Ag dopant at the coincidence-matched Ru(0001)–Ti(0001) heterointerface, 1 solute per 1.01 nm², 16:13 surface unit cell match, twist angle 13.9°, Ti strain 2.2% and 2.2% by r2SCAN (remark: not checked against measurements; an idealized interface, with no sites tried inside the Ti; a lower structure may exist; the conductor would break within itself first) => ΔE<sub>seg</sub> at the Ti fracture surface, referenced to the substitutional solute in bulk Ru (< 0 favors segregation) -2.04 eV
interfacial Ti in the Ru(0001)/two-layer graphene coincidence supercell, a single solute atom per 0.82 nm², 13:16 in-plane cell ratio, misoriented by 13.9°, graphene strained -1%/-1% by r2SCAN+rVV10 (remark: not checked against measurements; an idealized interface, with no sites tried inside the graphene) => free-surface segregation energy from a substitutional site in bulk Ru (negative if bound) (solute on the graphene fracture surface) 4.49 eV